DFT results

We ran r²SCAN on SrCu2GeS2Se2 (C2) and found that its average nearest-neighbor distance at the 5-coordinate Cu site is 2.674 Å.